ωB97M-V//r2SCAN+rVV10 with a CCSD(T) cluster correction gives the etch step (*O)2SiF2 + HF(g) + H2O(g) → (*O)SiF3 + *OH + H2O(g) (HF breaking the Si-O back bond, with H2O as the proton's relay) on SiO2(0001) (α-quartz) with a surface hydroxyl density of 9.7 nm⁻² in the form of geminal silanols (lateral cell area of 1.44 nm²) (remark: r2SCAN+rVV10 missed its lab check on barriers; a higher saddle may lie on the way; a lower path may exist; the saddle covers only a later part of the step) a TS energy relative to separated reactants of 0.16 eV.